Calculated properties

compound	symmetry	experimental value	functional	remark	result
TaW	Fd-3m	-	DFT-r2SCAN	-	mean atomic volume 16.8 Å^3/atom
CaCrF5	C2/c	-	r2SCAN+U	-	maximum local magnetic moment 2.37 μB; magnetisation μ0M 0.00 T; ferromagnetic stabilization energy relative to the lowest competing magnetic order -2 meV per magnetic atom
Cu2ZnSiTeSe3	Cm	-	strained cells' stresses (r2SCAN+rVV10)	-	longitudinal (P-wave) modulus fed into AMSET 110 GPa
Sm-type terbium	-	Tb (P63/mmc): saturation moment per atom = 9.33 μB	optB86b-vdW	4f moments left out	magnetic moment 0.00 μB/atom